According to RPBE, Ge diffusion along the coincidence interface of Cu(111) with Ta-terminated WC-type TaN(0001) (matched at 4:3 surface cells, rotated by 30°, TaN strained by -0.6% and -0.6%) (remark: the same calculation in r2SCAN missed its lab check; an idealized interface; may depend on the cell's width) has an activation energy in the easiest direction minus the bulk value of -0.80 eV and a difference between grain-boundary and bulk activation energies plus segregation energy (lowest-barrier direction) of -1.21 eV.